According to r²SCAN, CaLa3In4 in P4/mmm has an interband ε2 (0.5 eV) of 41, an interband ε2 (0.75 eV) of 38, an interband ε2 (1 eV) of 36, an interband ε2 (1.25 eV) of 29, an interband ε2 (1.5 eV) of 28 and an interband ε2 (2 eV) of 23. At the r²SCAN+rVV10 level, Cs2H2Cl3F in Fmm2 shows a calculated band gap of 5.42 eV. According to r²SCAN+U, MgMnTi(PO4)3 in Cc has a net moment of 0.22 μB/atom. According to r²SCAN+rVV10, Rb2In3Br8 in C2/m has a volume of 33.5 Å³/atom. According to r²SCAN, Ti6Zn2CN in Fm-3m has an interband ε2 (0.5 eV) of 7.3, an interband ε2 (0.75 eV) of 16, an interband ε2 (1 eV) of 16, an interband ε2 (1.25 eV) of 18, an interband ε2 (1.5 eV) of 21 and an interband ε2 (2 eV) of 24. According to r²SCAN, Tl2CaHfO6 in R3 has an electrons per atom (filled shells, Tl 6s) of 0.8, a band centre from the valence band top (filled shells, Tl 6s) of -5.02 eV, an electrons per atom (filled shells, Tl 6p) of 0.7, a band centre from the valence band top (filled shells, Tl 6p) of -2.53 eV, an electrons per atom (filled shells, Hf 5d) of 1.7 and a band centre from the valence band top (filled shells, Hf 5d) of -2.74 eV. According to r²SCAN, As in Pm-3m has an interband ε2 (0.5 eV) of 13, an interband ε2 (0.75 eV) of 55, an interband ε2 (1 eV) of 15, an interband ε2 (1.25 eV) of 63, an interband ε2 (1.5 eV) of 48 and an interband ε2 (2 eV) of 12. According to r²SCAN, FeRuP in Pnma has a field gradient Vzz (P) of -2.08 ×10²¹ V/m² and a field gradient's asymmetry (P) of 0.80.